Calculated properties

## TaMo₃Ru₄Au₄ in Imm2, #44
vdW-DF-C09 results
density of states within about 0.4 eV of the Fermi energy: 0.734 states/eV per atom

## Y₄PSbBi₂ in P2/m, #10
r²SCAN results
density of states within about 0.4 eV of the Fermi energy: 0.149 states/eV per atom
highest zone-center phonon frequency of the computed cell: 225.0 1/cm